Calculated properties

Compound; Space group; Functional; avg. Bader vol. (Pd) [Å^3]; avg. Bader vol. (Ge) [Å^3]
Pd3Ge; Pnma; r2SCAN; 16.1; 12.2